{"compound": "zircon-type HfSiO4", "system": "substitutional Fe impurity at the Hf site (FeHf), total spin moment of 5 μB in the -1 charge state and 4 μB in the -2 charge state", "method": "DD-r²SCAN", "remark": "such values missed their lab check", "emission width at 0 K (electron capture at charge -1) [eV]": 0.58, "emission width at 0 K (hole capture at charge -2) [eV]": 0.58}
{"compound": "amorphous InGaZnO4 with 6.9 OH/nm²", "system": "band of the rock of SiH2 bonded to N and O (one mode per cell) at the reacting site before the step O-H* + O-SiH2(NEt2)* → (O)2SiH2* + HNEt2 (earlier: SiH2(NEt2)2 binds at O-H and loses NEt2 as HNEt2), 1.2 nm² per periodic cell", "method": "rev-vdW-DF2", "remark": "not checked against measurements; one small patch, and a learned potential made the glass", "infrared intensity (per cell, field normal to the surface) [km/mol]": 13}
{"compound": "amorphous Ga-Zn-O with Ga:Zn = 1:1", "system": "Zn atom (bonded to 4 O; 3.68 Å from the defect) at interstitial H (charge -1; as H on metal; nearest metals Ga at 1.5 Å, Zn at 2.1 Å, Ga at 2.7 Å, Zn at 2.9 Å and Ga at 3.1 Å)", "method": "r2SCAN meta-GGA", "remark": "not checked against measurements; a learned potential made the glass; usually not the lowest form at this charge; includes a lasting rearrangement of the glass; without the cell's charged background, about 0.2 eV higher per unit of positive charge; with the core hole its sign may differ", "initial-state Zn 1s binding-energy shift (relative to its element's mean in the defect-free film) [eV]": 0.16, "initial-state Zn 1s binding-energy shift (relative to the same atom without the defect) [eV]": 0.03}
{"compound": "Ir(111) with 0.25 ML of O in fcc hollows, (2×2)", "system": "band of the skeletal bend at CH bonded to two C and Pt (mixed with the skeletal bend at C bonded to three C and Pt; one mode per cell) at the reacting site after the step Pt(MeCp)Me3 → C9H15Pt* + H* (Pt(MeCp)Me3 dissociates at a C-H bond of the ring's methyl), 1.0 nm² per periodic cell", "method": "GGA-PBEsol", "remark": "not checked against measurements; the product may have lower forms", "infrared intensity (per cell, field normal to the surface) [km/mol]": 3.4}
{"compound": "cubic BN (F-43m) with S on 1.56% of the N sites (1.3×10²¹ cm⁻³)", "system": "periodic array of neutral dopants, at the undoped r2SCAN lattice, no spin-orbit coupling", "method": "LAK on r²SCAN geometries", "remark": "the same calculation in HSE06 missed its lab check", "calculated change in the band gap (undoped host with as many electrons in jellium) [eV]": -0.022, "optical effective mass (undoped host with as many electrons in jellium) [m_e]": 0.425, "unscreened plasma energy (undoped host with as many electrons in jellium) [eV]": 2.08}
{"compound": "isolated slab of 7 cation layers cleaved from bulk α-Al2O3 (corundum, R-3c) along the (0001) plane", "system": "clean 2×2 slab cell, 1 La replacing Al per 78 Å² cell, dopants in the surface cation layer, indices w.r.t. the 4.8 × 4.8 × 13.0 Å cell", "method": "one-shot HSE06 on r²SCAN+rVV10 orbitals and geometries", "remark": "not checked against measurements", "solution energy (taking up hexagonal La2O3 and giving off corundum) [eV per La]": -0.141}
{"compound": "hydroxylated α-Al2O3(0001), with 15.3 bridging OH per nm²", "system": "band of the O-H stretch of OH bonded to two Al (the higher in wavenumber of 2 such; 3 modes per cell) at the reacting site before the step O-H* + Si(nPr)Cl3 → O-Si(nPr)Cl2* + HCl, 1.4 nm² cell", "method": "GGA-PBEsol", "remark": "not checked against measurements; rough, from few k-points", "infrared intensity (per cell, summed over both in-plane directions) [km/mol]": 14}
{"compound": "one adsorbed Al atom on an Au(100) substrate", "method": "r²SCAN+rVV10", "remark": "this method missed its lab check on barriers", "hopping diffusion barrier in the easiest direction [eV]": 0.873}